{"compound": "InGaZnO₄ (amorphous, low density, 5.53 g/cm³)", "system": "O atom (neighbours In at 2.08 Å (which has 5 O), In at 2.12 Å (5 O), In at 2.33 Å (6 O), In at 2.34 Å (6 O)), quenched structure 1, no defects", "method": "LAK ΔSCF on r²SCAN geometries", "remark": "not checked against measurements; a learned potential made the glass", "O 1s binding energy relative to the average for oxygen in the defect-free film [eV]": 0.03}